[r2SCAN meta-GGA] cubic MoO2 (Pa-3): elastic stiffness coefficient c44 = 123.1 GPa, largest local spin magnetic moment μ_spin = 1.893 μ_B, Poisson's ratio ν_H in the Hill approximation = 0.314, longitudinal wave speed c_L in a polycrystal = 8.026 km/s, transverse acoustic velocity v_T in polycrystalline form = 4.179 km/s, elastic Debye temperature θ_D = 636.7 K
[PET-MAD-S 1.6 (machine-learned potential)] rhombohedral Al4BAs4Sb (R3m): elastic stiffness coefficient c44 = 37.38 GPa, Poisson's ratio ν_H in the Hill approximation = 0.261, Vickers hardness (empirical model) = 5.980 GPa, longitudinal wave speed c_L in a polycrystal = 5.521 km/s, transverse acoustic velocity v_T in polycrystalline form = 3.138 km/s, elastic Debye temperature θ_D = 369.0 K
[MACE-MPA-0 (machine-learned potential)] Al2CO (R-3m): elastic stiffness coefficient c44 = 70.53 GPa, Poisson's ratio ν_H in the Hill approximation = 0.303, longitudinal wave speed c_L in a polycrystal = 9.427 km/s, transverse acoustic velocity v_T in polycrystalline form = 5.014 km/s, elastic Debye temperature θ_D = 766.0 K
[PET-OMat-S (machine-learned potential)] trigonal CoNi2CuSn4 (P3m1): elastic stiffness coefficient c44 = 59.90 GPa, Poisson's ratio ν_H in the Hill approximation = 0.339, longitudinal wave speed c_L in a polycrystal = 4.286 km/s, transverse acoustic velocity v_T in polycrystalline form = 2.118 km/s, elastic Debye temperature θ_D = 271.1 K
[PET-OMat-S (machine-learned potential)] rhombohedral Fe3CuSi4 (R3): elastic stiffness coefficient c44 = 85.95 GPa, Poisson's ratio ν_H in the Hill approximation = 0.276, longitudinal wave speed c_L in a polycrystal = 7.278 km/s, transverse acoustic velocity v_T in polycrystalline form = 4.051 km/s, elastic Debye temperature θ_D = 600.3 K
[PBEsol+D3] CsNa2Bi (Fm-3m), on the lattice of CsNa2Sb: elastic stiffness coefficient c44 = 11.43 GPa, Poisson's ratio ν_H in the Hill approximation = 0.243, longitudinal wave speed c_L in a polycrystal = 2.756 km/s, transverse acoustic velocity v_T in polycrystalline form = 1.605 km/s, elastic Debye temperature θ_D = 168.7 K
[MACE-MPA-0 (machine-learned potential)] tetragonal SrRhCuGe2 (I-4m2): elastic stiffness coefficient c44 = 41.79 GPa, Poisson's ratio ν_H in the Hill approximation = 0.291, longitudinal wave speed c_L in a polycrystal = 4.026 km/s, transverse acoustic velocity v_T in polycrystalline form = 2.186 km/s, elastic Debye temperature θ_D = 270.9 K
[SevenNet-0 (machine-learned potential)] trigonal La2Y3LuO9 (P3m1): elastic stiffness coefficient c44 = 59.15 GPa, Poisson's ratio ν_H in the Hill approximation = 0.405, longitudinal wave speed c_L in a polycrystal = 5.006 km/s, transverse acoustic velocity v_T in polycrystalline form = 2.000 km/s, elastic Debye temperature θ_D = 276.1 K